Simulation summary

Q: What does DFT (r2SCAN) give for tetragonal MoBaO4?
A: The net moment is 0.00 μB per atom.